First-principles data

When the (11-20) surface plane of trigonal Cs2PtF6 in P-3m1 (film 6.2 angstroms in thickness) is calculated with PBEsol, the surface energy σ is 0.27 J m⁻². We ran SOGGA on gallium substituting for zinc in orthorhombic Zn2AlNO2 in Cmc2_1 (substitution level 1/12) (remark: doubtful: it includes the strain energy of another functional's geometry) and found that its substitution energy E_sub is 0.36 eV. We ran HSE06 on the (0 1 0) surface plane of triclinic InGa3PSb3 in P1 (film 10.7 angstroms in thickness) and found that its computed lowest direct band-gap energy E_dir is 1.204 eV. We ran LDA on a substitutional lutetium impurity in bcc V (substitution level 1/32) and found that its D(E) averaged from about 0.4 eV below to about 0.4 eV above EF is 1.599 states/eV per atom. We ran r2SCAN on a neutral missing beryllium atom in monoclinic RbBe2F5 in C2 (32-site supercell) (remark: doubtful) and found that its computed largest gap near EF is 5.495 eV. We ran BEEF-vdW on Sn substituting for Ga in Mo2Ga2C in P63/mmc (1 in 16) and found that its D(E) averaged from about 0.4 eV below to about 0.4 eV above EF is 0.436 states/eV per atom. When neutral antisite titanium on the antimony sublattice in hexagonal Ti4N2PSb in P-6m2 (32-atom supercell, elemental reference states) is calculated with optB88-vdW (remark: doubtful: it includes the strain energy of another functional's geometry), the defect formation energy is 0.13 eV. When the (0 0 1) surface plane of ullmannite-type IrSbS (film 9.0 angstroms in thickness) is calculated with HISS, the CBM depth below vacuum is 4.46 eV. When Mg3RhGa2 in Immm is calculated with PBEsol, the D(E) averaged from about 0.2 eV below to about 0.2 eV above EF is 0.465 states/eV per atom, the Hill-averaged shear modulus GH is 25.29 GPa, the polycrystalline Young's modulus (Hill) is 67.84 GPa, the Poisson's ratio (Voigt–Reuss–Hill average) is 0.341, the aggregate compressional wave velocity VP is 4.619 km s⁻¹ and the transverse wave speed cT in a polycrystalline solid is 2.268 km s⁻¹. When the (0 1 0) surface plane of monoclinic Ge2Si2C in Cm (film 7.2 angstroms in thickness) is calculated with LDA, the VBM depth below vacuum is 5.03 eV. When cubic MgMoFe4 in F-43m is calculated with LDA (remark: doubtful), the D(E) averaged from about 0.4 eV below to about 0.4 eV above EF is 1.158 states/eV per atom, the spin polarization around the Fermi energy is -7.20 % and the maximum spin magnetic moment on a single atom is 1.609 μ_B. We ran rMS-RPBEl on Br substituting for Se (6-fold site) in Bi3Se4 in R-3m (1 in 16) and found that its D(E) averaged from about 0.4 eV below to about 0.4 eV above EF is 0.406 states/eV per atom. When a sheet of Zr2VS4Te2 is calculated with r2SCAN, the unit cell dimension a is 3.598 angstrom, the b-axis lattice constant is 19.33 angstrom and the z_max − z_min of the atomic positions is 3.935 angstrom. When palladium substituting for zinc in ZnTe (substitution level 1/16) is calculated with r2SCAN, the unit cell dimension a is 6.108 angstrom, the mean distance between the dopant and its 4 nearest neighbours is 2.639 angstrom and the volumetric strain based on volume per atom is -0.299 %. When sulfur substituting for selenium (3-fold site) in a sheet of Bi2Se2Te (doped with 12.5% sulfur) is calculated with HSE06, the computed largest gap near EF is 1.413 eV and the computed highest occupied to lowest unoccupied eigenvalue gap is 1.413 eV. When a neutral P vacancy in SrAl2P2 in P63/mmc (40-atom cell) is calculated with r2SCAN0 (remark: doubtful), the net spin magnetisation per cell is 0.500 μ_B and the maximum spin magnetic moment on a single atom is 0.032 μ_B. We ran PBEsol on tetragonal Ag2SiAs2 in I-42d and found that its lowest q = 0 optical phonon frequency ν_opt (minus sign if imaginary) is -49.78 cm-1. We ran PET-OMat-S+D3(BJ) (machine-learned potential) on monoclinic HfSSe in Cm and found that its average volume per atom is 23.0 Å³ per atom. When a neutral S vacancy (site 4 of 4) in Hf2PtS4Se2 in P3m1 (36-atom cell) is calculated with r2SCAN+D3(BJ) (remark: doubtful: the moment doesn't fit the electron count, so bands are partly filled on this k-mesh), the net spin magnetisation per cell is 1.875 μ_B and the maximum spin magnetic moment on a single atom is 0.203 μ_B. We ran LDA on chalcopyrite CuInSe2 in I-42d and found that its computed highest occupied to lowest unoccupied eigenvalue gap is 0.019 eV. When strontium substituting for lanthanum in rhombohedral Ca2LaAl9 in R-3m (substitution level 1/4) is calculated with r2SCAN, the D(E) averaged from about 0.4 eV below to about 0.4 eV above EF is 0.412 states/eV per atom. When monoclinic Pt2S2SeTe in Cm is calculated with r2SCAN (remark: doubtful: the average over energy may be far from the value at the Fermi level itself, and can even change the other way), the D(E) averaged from about 0.4 eV below to about 0.4 eV above EF is 0.175 states/eV per atom. We ran r2SCAN on vanadium substituting for ruthenium in CsCl-type RuSi (substitution level 1/16) and found that its unit cell dimension a is 2.913 angstrom, its mean distance between the dopant and its 8 nearest neighbours is 2.482 angstrom and its volumetric strain based on volume per atom is -0.027 %. When a neutral missing germanium atom in tetragonal LaZnRhGe2 in I-4m2 (25-atom supercell, elemental reference states) is calculated with SevenNet-l3i5 (machine-learned potential), the defect formation energy is 0.44 eV. We ran optB88-vdW on hafnium substituting for lanthanum in orthorhombic Sr2La2O5 in Cmce (substitution level 1/8) and found that its computed largest gap near EF is 2.736 eV and its computed highest occupied to lowest unoccupied eigenvalue gap is 0.461 eV. We ran r2SCAN on Ge substituting for N in Ba2AuN in R-3m (1 in 13) and found that its computed largest gap near EF is 0.234 eV and its computed highest occupied to lowest unoccupied eigenvalue gap is 0.234 eV. We ran r2SCAN on a neutral P-on-S antisite in UPS in P4/nmm (24-atom cell) and found that its D(E) averaged from about 0.4 eV below to about 0.4 eV above EF is 0.858 states/eV per atom, its spin polarization around the Fermi energy is 67.20 %, its net spin magnetisation per cell is 16.72 μ_B and its maximum spin magnetic moment on a single atom is 2.177 μ_B. When the (1 0 0) surface plane of tetragonal In4SbTe3 in I4/mmm (film 9.2 angstroms in thickness) is calculated with r2SCAN, the work function is 4.38 eV. We ran LDA on a neutral missing magnesium atom (site 2 of 2) in monoclinic MgCd2S3 in Cm (36-atom supercell, elemental reference states) (remark: doubtful: it includes the strain energy of another functional's geometry) and found that its defect formation energy is 6.00 eV. When the (1 0 1) surface plane of tetragonal Ti2Fe in I4/mmm (film 8.4 angstroms in thickness) is calculated with PBEsol, the work function is 3.28 eV. We ran HSE06 on BaGe3TeSe3 in Cm (remark: doubtful: it includes the strain energy of another functional's geometry) and found that its ΔH_mix relative to BaGe3Se4 (Pm) and BaGe3Te4 (Pm) is 33.14 meV/atom. We ran PBEsol+D3(BJ) on the (11-20) surface plane of hexagonal LiBeAs in P6_3mc (film 9.6 angstroms in thickness) and found that its CBM depth below vacuum is 3.07 eV.